First-principles data

With r2SCAN+rVV10, we obtain for the etch step (*Si)2(*SiH)GeF + HF(g) → (*Si)2GeF2 + *SiH2 (HF breaking the Ge-Si dimer bond) on Si0.5Ge0.5(100)-(2×1), with one H on each dimer atom (at a site where one Ge atom starts bonded to F at 1.76, Si at 2.40, Si at 2.41, Si at 2.45 Å, 1.22 nm² cell) (remark: one random arrangement of the alloy) a product-state length of the new Ge-F bond of 1.74 Å and a product-state length of the new Si-H bond of 1.48 Å.

With LDA, we obtain for rutile TiO2 with 2 Sc_Ti and 1 V_O per 8-f.u. cell (lowest arrangement found, (101) film clamped to the lattice of MoO2, space group P1) (remark: not checked against measurements) a strain-induced energy change ΔE from the zero-stress state of 43.5 meV per formula unit, an average biaxial stress (+ tensile, − compressive) of 6.9 GPa, an in-plane epitaxial strain applied through basal lattice constant a (positive for tension) of 4.75 % and an εin-plane imposed through lattice constant c (tensile strain positive) of -8.77 %.

Calculations on the reaction CH3CH2CH3* → CH3CH2CH2* + H* on Si-terminated MnP-type RhSi(011) (axes b < a < c) with harmonic transition-state theory on rev-vdW-DF2 (remark: this method missed its lab check on barriers) yield a log10 of the forward rate constant in s⁻¹ at 200 °C of 0.7, a log10 of the forward rate constant in s⁻¹ at 300 °C of 2.6, a log10 of the forward rate constant in s⁻¹ at 400 °C of 3.9, a log10 of the site-normalized backward rate constant in s⁻¹ at unit coverages, 300 °C of 1.1 and a log10 of the reaction probability per incident gas molecule at 300 °C of -9.5.

Calculations on the (001) surface of TiSi (space group Pnma) (outer planes as cut: Ti/Si/Si/Ti at depths of 0.0/0.1/1.1/1.2 Å, axes: 6.5 × 3.6 × 5.0 Å) with r2SCAN+rVV10//rev-vdW-DF2 (remark: not checked against measurements) yield a surface energy γ of 2.23 J/m^2.

With rev-vdW-DF2, we obtain for the elementary step SiIN(C(CH3)(NCH3))(CH3)* → SiN(C(CH3)(NCH3))(CH3)* + I* on the nickel-terminated (100) surface of δ-Ni2Si (lattice parameters b < a < c) (remark: this method missed its lab check; an adsorbate has partly split) an activation energy from the adsorbed reactant of 0.05 eV.

With rev-vdW-DF2, we obtain for CH3CHCHC adsorbed on Al/Sc-terminated Al3Sc(111) a Bader charge on the adsorbate (net) of -1.83 e, a ΔΦ_ads at an area of 1.16 nm² per adsorbate of -0.16 eV and a highest harmonic vibrational frequency of the adsorbate of 3009 cm^-1.

With PBEsol on r2SCAN geometries, we obtain for slip by 1/3[-12-10] on the (10-10) plane in zinc sulphide (space group P6_3mc) (between atomic planes 1.10 Å apart, between its closer planes) (remark: not checked against measurements) a γus (normal relaxation only) of 1229 mJ/m².

Calculations on Mo(CO)6 adsorbed on a full inhibitor layer of pivalic acid (bound by tBuCOOH + OH* → C5H9O2* + H2O; 3.6 per nm²), less one molecule per cell, on a-Al2O3 slab with 7.2 surface OH per nm² (1.11 nm² cell) with rev-vdW-DF2//r2SCAN+rVV10 (remark: not checked against measurements; one patch of a glass that a learned potential made; the slab has a lower form) yield an adsorption energy of the intact molecule, negative when bound of -0.44 eV.

With HSE06, we obtain for near-interface Sn_Ga plus H in an a-SiO2/a-InGaZnO4 stack (0.2 Å into the amorphous InGaZnO4 from interface 1) (remark: one site in one model; not checked against measurements) a detachment energy of hydrogen as a free atom when the Fermi level lies at the valence band edge of amorphous InGaZnO4 of 5.30 eV, an energy required to remove the H atom to a free atom, with the Fermi level at midgap of amorphous InGaZnO4 of 3.98 eV and an energy released on binding a free H atom, with the Fermi level at the conduction-band minimum of amorphous InGaZnO4 of 2.67 eV.

Calculations on wurtzite-structure Al0.67Sc0.33N with 4.17% of its cation sites occupied by Gd (stress-free, one quasi-random Al30Sc16Gd2N48 cell) with r²SCAN (remark: not checked against measurements) yield an a-axis length of 3.298 Å and a lattice constant c of 5.032 Å.

With ωB97M-V//ωB97X-D3(BJ), we obtain for the gas-phase dissociation TiMe⁻ → Ti + CH3⁻ (remark: not checked against measurements; a ground state's spin is unsure) an energy of dissociation at 0 K of 2.80 eV.

Calculations on interstitial C in β-silicon nitride (net spin 0 μB at charge +4 and 1 μB at charge +3) with HSE06 (remark: an unsure charge correction; such barriers missed their lab check, and real ones can be far lower) yield a classical hole capture barrier at charge +3 from the configuration coordinate diagram of 0.30 eV and an activation barrier for capture of a hole at charge +3, Marcus model of 0.28 eV.